First-principles data

At the ωB97X-D3(BJ) level, the gas-phase protolysis Ti(N(CH3)2)2Cl2 + HI → Ti(N(CH3)2)Cl2I + HN(CH3)2 shows a Ti-N distance (reacting bond in the first reactant) of 1.84 Å, a Ti-N Mayer bond order (reacting bond in the first reactant) of 1.15, a Hirshfeld charge on the Ti in the first reactant of 0.45 e, a H-I distance (reacting bond in the second reactant) of 1.61 Å and a H-I Mayer bond order (reacting bond in the second reactant) of 0.99.
According to r²SCAN, the 12 O atoms (those within 4 Å of the defect) at an O vacancy (charge +2; the missing O was bonded to 1 In, 2 Ga and 1 Zn; nearest metals In at 2.0 Å, Ga at 2.3 Å, Zn at 2.4 Å, Ga at 2.4 Å and In at 2.7 Å) in amorphous 1:3:2 indium-gallium-zinc oxide (remark: not checked against measurements; a learned potential made the glass; includes a lasting rearrangement of the glass; without the cell's charged background, about 0.2 eV higher per unit of positive charge) has a mean initial-state O 1s binding-energy shift (relative to the same atoms without the defect) of 0.24 eV.
At the HSE06 on r2SCAN geometries level, an O atom (bonded to 3 In; 2.77 Å from the defect) at an O vacancy holding two H (charge 0; as two H on metals; the missing O was bonded to 2 In and 2 Ga; nearest metals Ga at 2.2 Å, Ga at 2.2 Å, In at 2.3 Å, In at 2.8 Å and In at 3.4 Å) in amorphous indium gallium oxide with an atomic In:Ga ratio of 1:1 (remark: such values missed their lab check; a learned potential made the glass) shows a quadrupole coupling C_Q of ¹⁷O of -3.52 MHz.
At the HSE06 (partly with r2SCAN force constants) + T-matrix and Boltzmann transport level, Nb on Ga's site in zinc-blende GaAs (space group F-43m) (charge +1, 1 unpaired electron, no free-carrier scattering, 1e20 defects/cm³) (remark: the same calculation in r2SCAN missed its lab check on dopants that give free carriers; leaves out scattering by the defect's spin or reorientation; from a small supercell, whose images affect the defect strongly) shows a mean phonon-defect scattering rate from the mass change alone (0.5 THz) of 0.0012 ns⁻¹, a mean phonon-defect scattering rate from the mass change alone (1 THz) of 0.024 ns⁻¹, a mean phonon-defect scattering rate from the mass change alone (1.5 THz) of 0.22 ns⁻¹, a mean phonon-defect scattering rate from the mass change alone (2 THz) of 2.1 ns⁻¹, a mean phonon-defect scattering rate from the mass change alone (3 THz) of 3.5 ns⁻¹ and a mean phonon-defect scattering rate from the mass change alone (4 THz) of 0.58 ns⁻¹.
According to RPBE//rev-vdW-DF2, adsorbed N atom on the (111) surface of Rh precovered with 1.3 CF3C(O)CHC(O)CF3 per nm² (1.57 nm² cell, hfac: hexafluoroacetylacetonate) (remark: the same calculation in rev-vdW-DF2 missed its lab check on clean surfaces) has a formation energy (against NH3(g) and H2(g)) of 0.82 eV.
According to RPBE on r2SCAN geometries, Pd migration by the interstitial mechanism in MoSi2 (space group I4/mmm) (remark: not checked against measurements; may not be converged with the cell's size) has a solution energy at the highest saddle (against bulk Pd) of 6.72 eV.
According to LAK on r2SCAN geometries, a Ga atom (bonded to 4 O; to 5 O without the defect; 3.91 Å from the defect) at an O vacancy holding one H (charge -1; as H on metal; the missing O was bonded to 3 Ga; nearest metals Ga at 1.8 Å, Ga at 1.8 Å, Ga at 1.9 Å, Zn at 3.6 Å and Ga at 3.6 Å) in amorphous gallium zinc oxide with an atomic Ga:Zn ratio of 5:1 (remark: such values missed their lab check; a learned potential made the glass; metals trap two of the electrons) has a quadrupole coupling C_Q of ⁷¹Ga of -22.5 MHz.
According to optB88-vdW//rev-vdW-DF2, *HCOOH → *CHOH + *O on N(CH3)2*-precovered Mo(110), 2.7 N(CH3)2* nm⁻² (1.12 nm² cell) (remark: the same calculation in rev-vdW-DF2 missed its lab check on clean surfaces' barriers; the barrier may be too high, as the path starts above the reactants' lowest state; any barrier to entering the layer is left out) has an energy of the transition state relative to the gas-phase reactant of -1.31 eV.